When an O atom (bonded to 2 In and 1 Ga; 3.38 Å from the defect) at interstitial H (charge +1; as a hydroxyl; nearest metals Ga at 2.5 Å, In at 2.6 Å, Ga at 2.6 Å, In at 2.7 Å and In at 2.9 Å) in a-In-Ga-O (cation ratio In:Ga = 1:2) is calculated with r2SCAN meta-GGA (remark: not checked against measurements; a learned potential made the glass; without the cell's charged background, about 0.2 eV higher per unit of positive charge; with the core hole its sign may differ), the initial-state O 1s binding-energy shift (relative to its element's mean in the defect-free film) is 0.34 eV and the initial-state O 1s binding-energy shift (relative to the same atom without the defect) is 0.07 eV.

We ran r2SCAN meta-GGA on an O atom (bonded to 4 In; 3.48 Å from the defect) at interstitial H (charge -1; as H on metal; nearest metals In at 1.8 Å, In at 1.9 Å, In at 2.9 Å, In at 3.0 Å and Ga at 3.7 Å) in a-In-Ga-O (cation ratio In:Ga = 2:1) (remark: not checked against measurements; a learned potential made the glass; usually not the lowest form at this charge; without the cell's charged background, about 0.2 eV higher per unit of positive charge; with the core hole its sign may differ) and found that its initial-state O 1s binding-energy shift (relative to its element's mean in the defect-free film) is 0.01 eV and its initial-state O 1s binding-energy shift (relative to the same atom without the defect) is 0.00 eV.

We ran r2SCAN meta-GGA on an O atom (bonded to 3 Ga; 2.89 Å from the defect) at an O vacancy (charge +2; the missing O was bonded to 2 Ga and 1 Zn; nearest metals Zn at 2.4 Å, Ga at 2.5 Å, Ga at 2.8 Å, Ga at 2.9 Å and Zn at 3.3 Å) in amorphous Ga-Zn oxide (Ga:Zn = 2:1) (remark: not checked against measurements; a learned potential made the glass; without the cell's charged background, about 0.2 eV higher per unit of positive charge; with the core hole its sign may differ) and found that its initial-state O 1s binding-energy shift (relative to its element's mean in the defect-free film) is 0.56 eV and its initial-state O 1s binding-energy shift (relative to the same atom without the defect) is 0.02 eV.

We ran r2SCAN meta-GGA on an O atom (bonded to 1 In, 1 Ga and 1 Zn; 2.87 Å from the defect) at an O vacancy (charge 0; the missing O was bonded to 1 Ga and 3 Zn; nearest metals Ga at 1.6 Å, Zn at 1.7 Å, Zn at 1.8 Å, Zn at 2.7 Å and Zn at 3.0 Å) in amorphous In-Ga-Zn oxide (In:Ga:Zn = 1:3:6) (remark: not checked against measurements; a learned potential made the glass; with the core hole its sign may differ) and found that its initial-state O 1s binding-energy shift (relative to its element's mean in the defect-free film) is -0.21 eV and its initial-state O 1s binding-energy shift (relative to the same atom without the defect) is -0.12 eV.

When an O atom (bonded to 3 In and 1 Zn; to 2 In and 1 Zn without the defect; 3.54 Å from the defect) at an O vacancy holding one H (charge -1; as H on metal; the missing O was bonded to 1 In and 3 Zn; nearest metals Zn at 2.2 Å, Zn at 2.2 Å, Zn at 2.2 Å, In at 2.3 Å and Zn at 2.7 Å) in a-In-Zn-O (cation ratio In:Zn = 1:1) is calculated with r2SCAN meta-GGA (remark: not checked against measurements; a learned potential made the glass; it may ionize in a larger cell; metals trap two of the electrons, and in HSE06 such forms are almost never as stable as charge +1; without the cell's charged background, about 0.2 eV higher per unit of positive charge; with the core hole its sign may differ), the initial-state O 1s binding-energy shift (relative to its element's mean in the defect-free film) is 0.31 eV and the initial-state O 1s binding-energy shift (relative to the same atom without the defect) is 0.23 eV.

When an O atom (bonded to 2 In and 2 Zn; 3.36 Å from the defect) at interstitial H (charge -1; as a hydroxyl; nearest metals Zn at 2.5 Å, In at 2.8 Å, Zn at 2.9 Å, Zn at 3.1 Å and In at 3.1 Å) in a-In-Zn-O (cation ratio In:Zn = 1:2) is calculated with r2SCAN meta-GGA (remark: not checked against measurements; a learned potential made the glass; it may ionize in a larger cell; metals trap two of the electrons, and in HSE06 such forms are almost never as stable as charge +1; without the cell's charged background, about 0.2 eV higher per unit of positive charge; with the core hole its sign may differ), the initial-state O 1s binding-energy shift (relative to its element's mean in the defect-free film) is -0.38 eV and the initial-state O 1s binding-energy shift (relative to the same atom without the defect) is 0.14 eV.

When an O atom (bonded to 1 Ga and 3 Zn; 3.34 Å from the defect) at an O vacancy (charge +2; the missing O was bonded to 2 In and 1 Zn; nearest metals In at 1.7 Å, In at 2.4 Å, Zn at 2.8 Å, Ga at 3.1 Å and Zn at 3.5 Å) in amorphous In-Ga-Zn oxide (In:Ga:Zn = 2:1:2) is calculated with r2SCAN meta-GGA (remark: not checked against measurements; a learned potential made the glass; without the cell's charged background, about 0.2 eV higher per unit of positive charge; with the core hole its sign may differ), the initial-state O 1s binding-energy shift (relative to its element's mean in the defect-free film) is 0.61 eV and the initial-state O 1s binding-energy shift (relative to the same atom without the defect) is 0.55 eV.

When an O atom (bonded to 2 Ga and 1 Zn; 3.22 Å from the defect) at interstitial H (charge -1; as a hydroxyl; nearest metals Ga at 2.5 Å, Ga at 2.8 Å, Ga at 2.8 Å, Ga at 2.8 Å and Zn at 3.2 Å) in a-Ga-Zn-O (cation ratio Ga:Zn = 5:1) is calculated with r2SCAN meta-GGA (remark: not checked against measurements; a learned potential made the glass; metals trap two of the electrons; without the cell's charged background, about 0.2 eV higher per unit of positive charge; with the core hole its sign may differ), the initial-state O 1s binding-energy shift (relative to its element's mean in the defect-free film) is -0.24 eV and the initial-state O 1s binding-energy shift (relative to the same atom without the defect) is -0.19 eV.

We ran r2SCAN meta-GGA on an O atom (bonded to 1 In, 1 Ga and 2 Zn; to 1 In, 1 Ga and 1 Zn without the defect; 2.88 Å from the defect) at an O vacancy with one H 3.3 Å away (charge -1; as H on metal; the missing O was bonded to 2 Ga and 1 Zn; the metals nearest to the vacant site are In at 1.5 Å, Ga at 1.8 Å, Zn at 2.1 Å, In at 3.2 Å and Ga at 3.3 Å) in In-Ga-Zn oxide (amorphous, 1:2:1 metal atomic ratio) (remark: not checked against measurements; a learned potential made the glass; metals trap two of the electrons, and in HSE06 such forms are almost never as stable as charge +1; without the cell's charged background, about 0.2 eV higher per unit of positive charge; with the core hole its sign may differ) and found that its initial-state O 1s binding-energy shift (relative to its element's mean in the defect-free film) is -0.33 eV and its initial-state O 1s binding-energy shift (relative to the same atom without the defect) is 0.29 eV.

We ran r2SCAN meta-GGA on an O atom (bonded to 4 Ga; 2.67 Å from the defect) at an O vacancy holding one H (charge +1; as H on metal; the missing O was bonded to 1 In, 2 Ga and 1 Zn; nearest metals Ga at 2.0 Å, Zn at 2.1 Å, In at 2.3 Å, Ga at 2.4 Å and Ga at 3.4 Å) in In-Ga-Zn oxide (amorphous, 2:3:1 metal atomic ratio) (remark: not checked against measurements; a learned potential made the glass; includes a lasting rearrangement of the glass; without the cell's charged background, about 0.2 eV higher per unit of positive charge; with the core hole its sign may differ) and found that its initial-state O 1s binding-energy shift (relative to its element's mean in the defect-free film) is 0.38 eV and its initial-state O 1s binding-energy shift (relative to the same atom without the defect) is 0.22 eV.

When an O atom (bonded to 3 Ga; 2.89 Å from the defect) at an O vacancy (charge 0; the missing O was bonded to 1 In and 2 Ga; nearest metals Ga at 1.3 Å, Ga at 1.8 Å, In at 2.4 Å, Ga at 3.3 Å and Ga at 3.6 Å) in a-In-Ga-O (cation ratio In:Ga = 1:5) is calculated with r2SCAN meta-GGA (remark: not checked against measurements; a learned potential made the glass; with the core hole its sign may differ), the initial-state O 1s binding-energy shift (relative to its element's mean in the defect-free film) is -0.52 eV and the initial-state O 1s binding-energy shift (relative to the same atom without the defect) is 0.15 eV.

We ran r2SCAN meta-GGA on an O atom (bonded to 3 In; 3.15 Å from the defect) at interstitial H (charge -1; as H on metal; nearest metals In at 1.8 Å, In at 2.2 Å, Zn at 2.8 Å, In at 3.2 Å and Ga at 3.4 Å) in amorphous In-Ga-Zn oxide (In:Ga:Zn = 3:2:1) (remark: not checked against measurements; a learned potential made the glass; usually not the lowest form at this charge; without the cell's charged background, about 0.2 eV higher per unit of positive charge; with the core hole its sign may differ) and found that its initial-state O 1s binding-energy shift (relative to its element's mean in the defect-free film) is -0.92 eV and its initial-state O 1s binding-energy shift (relative to the same atom without the defect) is -0.31 eV.

When an O atom (bonded to 1 In and 3 Zn; 3.71 Å from the defect) at an O vacancy holding one H (charge -1; as H on metal; the missing O was bonded to 1 In, 1 Ga and 1 Zn; nearest metals Ga at 1.8 Å, Zn at 2.5 Å, In at 2.6 Å, Zn at 3.0 Å and In at 3.5 Å) in amorphous In-Ga-Zn oxide (In:Ga:Zn = 4:2:3) is calculated with r2SCAN meta-GGA (remark: not checked against measurements; a learned potential made the glass; it may ionize in a larger cell; metals trap two of the electrons, and in HSE06 such forms are almost never as stable as charge +1; without the cell's charged background, about 0.2 eV higher per unit of positive charge; with the core hole its sign may differ), the initial-state O 1s binding-energy shift (relative to its element's mean in the defect-free film) is 0.01 eV and the initial-state O 1s binding-energy shift (relative to the same atom without the defect) is 0.04 eV.

When an O atom (neighbours Ga at 1.89 Å (which has 4 O), In at 2.17 Å (6 O), In at 2.20 Å (6 O), In at 2.29 Å (5 O)) in In-Ga-Zn oxide (amorphous, 3:1:1 metal atomic ratio) (quenched structure 6, no defects) is calculated with r2SCAN meta-GGA (remark: not checked against measurements; a learned potential made the glass), the initial-state O 1s binding-energy shift (relative to its element's mean in the defect-free film) is -0.05 eV.

When an O atom (bonded to 2 In, 1 Ga and 1 Zn; 3.88 Å from the defect) at an O vacancy with one H 2.2 Å away (charge -1; as H on metal; the missing O was bonded to 1 In, 1 Ga and 1 Zn; the metals nearest to the vacant site are In at 1.6 Å, Ga at 1.7 Å, Zn at 2.5 Å, Zn at 2.7 Å and Ga at 3.7 Å) in a-InGaZnO$_{4}$ is calculated with r2SCAN meta-GGA (remark: not checked against measurements; a learned potential made the glass; metals trap two of the electrons, and in HSE06 such forms are almost never as stable as charge +1; without the cell's charged background, about 0.2 eV higher per unit of positive charge; with the core hole its sign may differ), the initial-state O 1s binding-energy shift (relative to its element's mean in the defect-free film) is -0.10 eV and the initial-state O 1s binding-energy shift (relative to the same atom without the defect) is -0.32 eV.

When an O atom (bonded to 3 Zn; to 1 Ga and 3 Zn without the defect; 1.56 Å from the defect) at interstitial H (charge +1; as a hydroxyl; nearest metals Zn at 2.4 Å, Zn at 2.5 Å, Zn at 2.5 Å, Zn at 2.6 Å and Zn at 2.8 Å) in amorphous Ga-Zn oxide (Ga:Zn = 1:5) is calculated with r2SCAN meta-GGA (remark: not checked against measurements; a learned potential made the glass; includes a lasting rearrangement of the glass; without the cell's charged background, about 0.2 eV higher per unit of positive charge; with the core hole its sign may differ), the initial-state O 1s binding-energy shift (relative to its element's mean in the defect-free film) is -0.41 eV and the initial-state O 1s binding-energy shift (relative to the same atom without the defect) is -0.03 eV.

When an O atom (bonded to 4 Ga; to 3 Ga without the defect; 2.51 Å from the defect) at interstitial H (charge -1; as H on metal; nearest metals Ga at 1.6 Å, Ga at 1.8 Å, Ga at 3.3 Å, Ga at 3.3 Å and Ga at 3.4 Å) in amorphous Ga2O3 is calculated with r2SCAN meta-GGA (remark: not checked against measurements; a learned potential made the glass; usually not the lowest form at this charge; without the cell's charged background, about 0.2 eV higher per unit of positive charge; with the core hole its sign may differ), the initial-state O 1s binding-energy shift (relative to its element's mean in the defect-free film) is 0.21 eV and the initial-state O 1s binding-energy shift (relative to the same atom without the defect) is 0.20 eV.

We ran r2SCAN meta-GGA on an O atom (bonded to 1 Ga and 2 Zn; 2.40 Å from the defect) at an O vacancy holding two H (charge 0; as two H on metals; the missing O was bonded to 2 Ga and 1 Zn; nearest metals Ga at 1.8 Å, Ga at 1.9 Å, Zn at 2.4 Å, Zn at 2.6 Å and Ga at 3.4 Å) in a-Ga-Zn-O (cation ratio Ga:Zn = 1:1) (remark: not checked against measurements; a learned potential made the glass; includes a lasting rearrangement of the glass; with the core hole its sign may differ) and found that its initial-state O 1s binding-energy shift (relative to its element's mean in the defect-free film) is -0.28 eV and its initial-state O 1s binding-energy shift (relative to the same atom without the defect) is 0.05 eV.

We ran r2SCAN meta-GGA on an O atom (bonded to 4 Zn; 2.66 Å from the defect) at an O vacancy holding one H (charge -1; as H on metal; the missing O was bonded to 1 In and 2 Zn; nearest metals Zn at 1.6 Å, Zn at 1.8 Å, In at 1.8 Å, In at 2.8 Å and Zn at 2.8 Å) in In-Ga-Zn oxide (amorphous, 1:1:4 metal atomic ratio) (remark: not checked against measurements; a learned potential made the glass; metals trap two of the electrons, and in HSE06 such forms are almost never as stable as charge +1; without the cell's charged background, about 0.2 eV higher per unit of positive charge; with the core hole its sign may differ) and found that its initial-state O 1s binding-energy shift (relative to its element's mean in the defect-free film) is -0.42 eV and its initial-state O 1s binding-energy shift (relative to the same atom without the defect) is -0.06 eV.

We ran r2SCAN meta-GGA on an O atom (bonded to 2 In and 2 Zn; 3.61 Å from the defect) at interstitial H (charge -1; as a hydroxyl; nearest metals Zn at 2.3 Å, In at 2.5 Å, Zn at 2.6 Å, In at 2.8 Å and In at 2.8 Å) in In-Ga-Zn oxide (amorphous, 2:1:3 metal atomic ratio) (remark: not checked against measurements; a learned potential made the glass; it may ionize in a larger cell; metals trap two of the electrons, and in HSE06 such forms are almost never as stable as charge +1; without the cell's charged background, about 0.2 eV higher per unit of positive charge; with the core hole its sign may differ) and found that its initial-state O 1s binding-energy shift (relative to its element's mean in the defect-free film) is -0.05 eV and its initial-state O 1s binding-energy shift (relative to the same atom without the defect) is 0.29 eV.

When an O atom (bonded to 3 Ga and 1 Zn; 2.94 Å from the defect) at an O vacancy holding one H (charge -1; as H on metal; the missing O was bonded to 2 Ga and 1 Zn; nearest metals Ga at 1.5 Å, Ga at 1.5 Å, Zn at 2.1 Å, Zn at 3.5 Å and Zn at 3.6 Å) in In-Ga-Zn oxide (amorphous, 1:4:1 metal atomic ratio) is calculated with r2SCAN meta-GGA (remark: not checked against measurements; a learned potential made the glass; metals trap two of the electrons, and in HSE06 such forms are almost never as stable as charge +1; without the cell's charged background, about 0.2 eV higher per unit of positive charge; with the core hole its sign may differ), the initial-state O 1s binding-energy shift (relative to its element's mean in the defect-free film) is -0.54 eV and the initial-state O 1s binding-energy shift (relative to the same atom without the defect) is -0.41 eV.

We ran r2SCAN meta-GGA on an O atom (bonded to 2 In and 1 Ga; to 3 In and 1 Ga without the defect; 3.08 Å from the defect) at an O vacancy with one H 2.3 Å away (charge -1; as H on metal; the missing O was bonded to 4 In; the metals nearest to the vacant site are Ga at 1.6 Å, In at 2.2 Å, In at 2.3 Å, In at 2.6 Å and In at 3.7 Å) in a-In-Ga-O (cation ratio In:Ga = 3:1) (remark: not checked against measurements; a learned potential made the glass; it may ionize in a larger cell; metals trap two of the electrons, and in HSE06 such forms are almost never as stable as charge +1; without the cell's charged background, about 0.2 eV higher per unit of positive charge; with the core hole its sign may differ) and found that its initial-state O 1s binding-energy shift (relative to its element's mean in the defect-free film) is -0.42 eV and its initial-state O 1s binding-energy shift (relative to the same atom without the defect) is -0.15 eV.

When an O atom (bonded to 3 In; to 4 In without the defect; 1.62 Å from the defect) at interstitial H (charge -1; as a hydroxyl; nearest metals In at 2.6 Å, In at 2.7 Å, In at 2.7 Å, In at 2.8 Å and In at 2.9 Å) in a-In$_{2}$O$_{3}$ is calculated with r2SCAN meta-GGA (remark: not checked against measurements; a learned potential made the glass; it may ionize in a larger cell; metals trap two of the electrons, and in HSE06 such forms are almost never as stable as charge +1; includes a lasting rearrangement of the glass; without the cell's charged background, about 0.2 eV higher per unit of positive charge; with the core hole its sign may differ), the initial-state O 1s binding-energy shift (relative to its element's mean in the defect-free film) is 0.18 eV and the initial-state O 1s binding-energy shift (relative to the same atom without the defect) is -0.11 eV.

When an O atom (bonded to 1 Ga and 3 Zn; to 1 Ga and 2 Zn without the defect; 3.96 Å from the defect) at interstitial H (charge -1; as a hydroxyl; nearest metals Zn at 2.2 Å, Zn at 2.4 Å, Zn at 2.5 Å, Zn at 2.6 Å and Zn at 2.7 Å) in a-Ga-Zn-O (cation ratio Ga:Zn = 1:2) is calculated with r2SCAN meta-GGA (remark: not checked against measurements; a learned potential made the glass; metals trap two of the electrons, and in HSE06 such forms are almost never as stable as charge +1; includes a lasting rearrangement of the glass; without the cell's charged background, about 0.2 eV higher per unit of positive charge; with the core hole its sign may differ), the initial-state O 1s binding-energy shift (relative to its element's mean in the defect-free film) is 0.47 eV and the initial-state O 1s binding-energy shift (relative to the same atom without the defect) is 0.82 eV.